DFT results

With HSE, we obtain for 3R-ScAgO2(01-15) surface (a half-occupied layer of Ag termination above O, from the bulk band edges) an ionization potential of 5.57 eV. Experimentally, Nb2O5 (phase not stated) has an ionisation energy of 7.79 eV. Calculations on the (100) surface of R-Nb2O5 (C2/m) (ending in O over NbO, from the bulk band edges) with r²SCAN yield an ionization potential of 7.21 eV. With r²SCAN, we obtain for Sc2ZnSe4 spinel(100) surface (a half-occupied layer of Zn termination above Sc2Se4, from the bulk band edges) an ionization potential of 5.89 eV. With r²SCAN, we obtain for VBaTlO4(101) surface (Pnma, orthorhombic) (2 O termination above Tl, from the bulk band edges) an ionization potential of 6.04 eV. Calculations on ordered AgGa0.5Al0.5Se2(102) surface (I-4, tetragonal) (Se termination above Ag2GaAlSe2, from the bulk band edges) with HSE yield an ionization potential of 6.21 eV. Calculations on the (10-3) facet of dicalcium diborate (Ca2B2O5) (P2_1/c, monoclinic) (O (out of CaBO4) termination above CaBO, CaBO3 (out of CaBO4) and CaBO4, from the bulk band edges) with HSE yield an ionization potential of 6.88 eV. Calculations on the (112) surface of MgSO4 (Cmcm) (ending in O over O and O, from the bulk band edges) with r²SCAN yield an ionization potential of 8.58 eV. With r²SCAN, we obtain for the (110) surface of NdP5 (P21/m) (ending in half a plane of P over P and P, from the bulk band edges) (remark: 4f levels left out) an ionization potential of 4.95 eV. Calculations on W3Ca2O8(22-3) surface (Cm, monoclinic) (Ca2WO4 (out of W3Ca2O8) termination above W3Ca2O8, from the bulk band edges) with HSE yield an ionization potential of 4.12 eV. Calculations on ordered Hg0.5Zn0.5Te(001) surface (I-42d, tetragonal) (Zn (out of HgZn) termination above 2 Te, from the bulk band edges) with r2SCAN+rVV10 yield an ionization potential of 5.05 eV. With r2SCAN+rVV10, we obtain for CeKSiS4(001) surface (P2_1/m, monoclinic) (K termination above S, from the bulk band edges) an ionization potential of 3.05 eV. With r²SCAN, we obtain for Zn3Ba2As2O2(101) surface (I4/mmm, tetragonal) (ZnO termination above As, from the bulk band edges) an ionization potential of 4.39 eV. With HSE, we obtain for AlAgGe2O6(110) surface (C2/c, monoclinic) (O termination above Ag, from the bulk band edges) an ionization potential of 8.99 eV. With r²SCAN, we obtain for the (100) surface of YAg3P2S8 (C2/c) (ending in S over Ag, S and S, from the bulk band edges) an ionization potential of 6.04 eV. With r²SCAN, we obtain for anti-Ruddlesden-Popper Na4OI2(210) surface (Na4OI2 termination above Na4OI2, from the bulk band edges) an ionization potential of 4.35 eV. With r²SCAN, we obtain for the (10-1) surface of ScV3O9 (C2/c) (ending in half a plane of O over VO, O and O, from the bulk band edges) an ionization potential of 9.43 eV. With HSE, we obtain for the (10-10) facet of plutonium(III) chloride (PuCl3) (P6_3/m, hexagonal) (Cl termination above Cl and Pu, from the bulk band edges) an ionization potential of 7.65 eV. With HSE, we obtain for Au5Y2F21(10-2) surface (P2/c, monoclinic) (F termination above F and F, from the bulk band edges) an ionization potential of 10.55 eV. With r²SCAN, we obtain for BeMgSi2P4(101) surface (I-4, tetragonal) (P termination above Be, from the bulk band edges) an ionization potential of 6.12 eV. With r2SCAN+rVV10, we obtain for SmSI(0001) surface (R-3m, rhombohedral) (I termination above Sm, from the bulk band edges) (remark: 4f levels left out) an ionization potential of 6.40 eV. Calculations on the (110) surface of BaSr3O4 (Pm-3m) (ending in half a plane of Sr2O2 over BaSrO2, from the bulk band edges) with r²SCAN yield an ionization potential of 3.23 eV. With r2SCAN+rVV10, we obtain for V2P4S13(001) surface (P-1, triclinic) (P termination above S and 2 S, from the bulk band edges) an ionization potential of 5.68 eV. With r2SCAN+rVV10, we obtain for the (100) surface of Sr3BiP (Pnma) (ending in 2 Sr over Bi, from the bulk band edges) an ionization potential of 2.52 eV. With HSE, we obtain for the (001) facet of strontium thioaluminate (SrAl2S4) (Fddd, orthorhombic) (a half-occupied layer of Sr termination above S, from the bulk band edges) an ionization potential of 5.16 eV. With HSE, we obtain for BaZn3B2O6F2(01-12) surface (P-3, trigonal) (ZnO2F termination above O, from the bulk band edges) an ionization potential of 7.92 eV. With r²SCAN, we obtain for Al3LaCaO7(100) surface (Cmm2, orthorhombic) (a half-occupied layer of O termination above La2Al2O4, from the bulk band edges) an ionization potential of 6.52 eV. Calculations on NASICON CuTi2P3O12(01-12) surface (a half-occupied layer of Cu termination above O, from the bulk band edges) with HSE yield an ionization potential of 7.18 eV. With r²SCAN, we obtain for V3Ga2MgO8(100) surface (C2/m, monoclinic) (MgVO4 termination above Ga, from the bulk band edges) an ionization potential of 4.21 eV. Calculations on AlCo2Ta2Sb(110) surface (I-42d, tetragonal) (AlCo2Ta2Sb termination above AlCo2Ta2Sb, from the bulk band edges) with r²SCAN yield an ionization potential of 4.77 eV. With HSE, we obtain for Na2TmWO8P(001) surface (Ibca, orthorhombic) (2 O termination above W, from the bulk band edges) (remark: 4f levels left out) an ionization potential of 8.76 eV. Calculations on the (010) facet of LiZn(CO3)(OH) (Pmn2_1, orthorhombic) (O termination above Zn, from the bulk band edges) with HSE yield an ionization potential of 8.10 eV. With HSE, we obtain for the (110) surface of MgCdSn2As4 (I-4) (ending in CdSnAs2 over MgSnAs2, from the bulk band edges) an ionization potential of 5.43 eV.